NaGaS2 [I-42d] by DFT (PBE) -> hole mass (harmonic mean over directions) 0.638 m_e
trigonal WMoSe2Te2 [P3m1, trigonal], +1.5% uniaxial strain parallel to [11-20] by DFT-LDA -> hole mass (harmonic mean over directions) 1.068 m_e
monoclinic LiCO2 [P21/c, monoclinic] by rev-vdW-DF2 -> hole mass (harmonic mean over directions) 1.771 m_e
tetragonal LiAgGa2S4 [I-42m, tetragonal], (001) biaxial strain, ε = +1.2% by PBEsol+D3 -> hole mass (harmonic mean over directions) 0.602 m_e
orthorhombic ordered Zr0.8Ti0.2O2 [Immm, orthorhombic] by r2SCAN meta-GGA (remark: doubtful) -> hole mass (harmonic mean over directions) 0.707 m_e
CsLuHf2O6 [Amm2], at 1.5 GPa by DFT (PBEsol) -> hole mass (harmonic mean over directions) 1.685 m_e
Lu2Ge2O5 [P-3m1] by DFT (PBEsol) -> hole mass (harmonic mean over directions) 1.792 m_e
monoclinic Sn5O6 [P21/c, monoclinic] by GLLB-SC -> hole mass (harmonic mean over directions) 0.857 m_e
orthorhombic Ag2PbGeTe4 [Ama2, orthorhombic], (001) biaxial strain, ε = -1.6% by AM05 -> hole mass (harmonic mean over directions) 0.174 m_e, energy relative to the unstrained cell 2.032 meV/atom, mean in-plane stress, positive in tension -0.657 GPa
cubic CaSO4 [F-43m, cubic], +2% uniaxial strain parallel to [111] by RPBE (remark: doubtful) -> hole mass (harmonic mean over directions) 4.253 m_e
orthorhombic ordered Mg0.875Zn0.125O [Cmmm, orthorhombic] by DFT-LDA -> hole mass (harmonic mean over directions) 1.775 m_e
tetragonal ordered CdSe0.2Te0.8 [I-4, tetragonal] by DFT (PBEsol) -> hole mass (harmonic mean over directions) 0.136 m_e
CuAlI4, sheet, -0.5% biaxial strain in its plane by DFT (PBE) (remark: doubtful) -> hole mass (harmonic mean over directions) 0.827 m_e
tetragonal Li2TaNbO6 [P4/m, tetragonal] by DFT (PBEsol) -> hole mass (harmonic mean over directions) 1.726 m_e
monoclinic Li2AgAl3O6 [C2/m, monoclinic] by PBE+D3(BJ) (remark: doubtful) -> hole mass (harmonic mean over directions) 3.841 m_e
PbZrO2Br2 [P4mm] by PBE+D3(BJ) (remark: doubtful) -> hole mass (harmonic mean over directions) 1.032 m_e
monoclinic SnGe4C [P21, monoclinic] by DFT (PBEsol) -> hole mass (harmonic mean over directions) 0.158 m_e
monoclinic ordered W0.25Mo0.75O3 [Pm, monoclinic], (001) biaxial strain, ε = +1% by DFT-LDA -> hole mass (harmonic mean over directions) 1.717 m_e
monoclinic Cu2InScO4 [P2/m, monoclinic] by DFT (PBE) (remark: doubtful) -> hole mass (harmonic mean over directions) 6.903 m_e
Si5GeN8 [Pm], +1.2% uniaxial strain along [010] by DFT-LDA -> hole mass (harmonic mean over directions) 1.002 m_e
orthorhombic Sr3MgHF7 [Amm2, orthorhombic] by DFT (PBEsol) -> hole mass (harmonic mean over directions) 2.767 m_e
Sn5S8Se2 [P3m1] by DFT-LDA -> hole mass (harmonic mean over directions) 0.560 m_e
tetragonal Cs2Pb2Cl3Br3 [P-4m2, tetragonal], at 1 gigapascals by DFT (PBEsol) -> hole mass (harmonic mean over directions) 0.134 m_e
monoclinic ordered Ge1.5Si1.5N4 [C2, monoclinic] by DFT (PBE) (remark: doubtful) -> hole mass (harmonic mean over directions) 1.386 m_e
cubic PbSiO3 [Pm-3m, cubic], (111) biaxial strain, ε = +1.6% by WC -> hole mass (harmonic mean over directions) 0.501 m_e
orthorhombic Li3TaO4 [Pmn21, orthorhombic] by r2SCAN meta-GGA (remark: doubtful) -> hole mass (harmonic mean over directions) 3.587 m_e
In2Ge2O7 [Fd-3m] by rev-vdW-DF2 -> hole mass (harmonic mean over directions) 1.755 m_e
tetragonal Ba3Ti2SnO9 [P4/mmm, tetragonal], at 8 gigapascals by DFT (PBEsol) (remark: doubtful) -> hole mass (harmonic mean over directions) 1.325 m_e
double perovskite Ba2ZnMoO6 by r2SCAN meta-GGA (remark: doubtful) -> hole mass (harmonic mean over directions) 0.836 m_e
cubic ordered LiBr0.75Cl0.25 [Pm-3m, cubic], strained +1.12% in shear between [001] and [110] by DFT (PBE) (remark: doubtful) -> hole mass (harmonic mean over directions) 1.011 m_e
ScZnAlO4 [R3m], -3.6% biaxial strain in the (0001) plane, other dimensions held by DFT (PBEsol) (remark: doubtful) -> hole mass (harmonic mean over directions) 1.817 m_e, energy relative to the unstrained cell 40.43 meV/atom
monoclinic ordered HfS0.25Se1.75 [Cm, monoclinic] by PBE+D3(BJ) (remark: doubtful: the gap is so narrow that the bands may be inverted) -> hole mass (harmonic mean over directions) 0.284 m_e